{"compound": "RaTi₂O₅", "space_group": "C2", "method": "r2SCAN meta-GGA", "shear modulus of elasticity [GPa]": 70, "Young's modulus of elasticity [GPa]": 177}
{"compound": "Hf3Ga2N", "space_group": "P4132", "method": "r2SCAN meta-GGA", "shear modulus of elasticity [GPa]": 86, "Young's modulus of elasticity [GPa]": 219}
{"compound": "YHf₃Ir₂", "space_group": "Pmc2₁", "method": "r2SCAN meta-GGA", "shear modulus of elasticity [GPa]": 42, "Young's modulus of elasticity [GPa]": 113}
{"compound": "Fe₄AlSi₃", "space_group": "P4/mmm", "method": "r2SCAN meta-GGA", "shear modulus of elasticity [GPa]": 166, "Young's modulus of elasticity [GPa]": 410}
{"compound": "Y2Sc2O", "space_group": "P4/mmm", "method": "r2SCAN meta-GGA", "shear modulus of elasticity [GPa]": 46, "Young's modulus of elasticity [GPa]": 113}
{"compound": "Sr₄GaSn₃", "space_group": "Amm2", "method": "r2SCAN meta-GGA", "shear modulus of elasticity [GPa]": 27, "Young's modulus of elasticity [GPa]": 64}
{"compound": "La₂Zn₅Sn", "space_group": "Cmcm", "method": "r2SCAN meta-GGA", "shear modulus of elasticity [GPa]": 43, "Young's modulus of elasticity [GPa]": 108}
{"compound": "double perovskite Ba₂LuNbO₆", "method": "r2SCAN meta-GGA", "shear modulus of elasticity [GPa]": 94, "Young's modulus of elasticity [GPa]": 234}